With PBEsol, we obtain for rhombohedral Nb₅Ga₂C₃ (space group R-3m) a volume of 14 Å³/atom.
With WC, we obtain for CuBiO2 (space group P21/m) (-1.5% biaxial strain in the (001) plane) a calculated smallest direct gap of 1.122 eV.
With LAK, we obtain for cubic Pt₇In (space group Fm-3m) (using the Hg₇In cell parameters) a density of states within about 0.2 eV of the Fermi level of 2.359 states/eV per atom.
With PBEsol, we obtain for tetragonal MnRhCoAl (space group P-42m) an energy relative to the F-43m order of 24.80 meV/atom, a Poisson's ratio (Hill average) of 0.290, a longitudinal speed of sound in a polycrystal of 6.469 km/s, a transverse speed of sound in a polycrystal of 3.520 km/s and an elastic Debye temperature of 506.7 K.
With HSE06, we obtain for K2NiPbO4 (space group P2/m) (spins ferromagnetic) a largest spin moment on one atom of 1.750 μB.
Calculations on ZrMnPt2 (space group Pmmm) (+0.5% biaxial strain in the (001) plane) with PET-OMat-S (machine-learned potential) (remark: not the ground state) yield a volume of 16 Å³/atom.
With SG4, we obtain for monoclinic CuIrI₆ (space group C2/m) a density of states within about 0.2 eV of the Fermi level of 0.747 states/eV per atom.
Calculations on orthorhombic Co₇Ni₅ (space group Pmm2) with PBEsol yield a density of states within about 0.4 eV of the Fermi level of 1.137 states/eV per atom, a spin polarisation near the Fermi level of -62.60 % and a largest spin moment on one atom of 1.700 μB.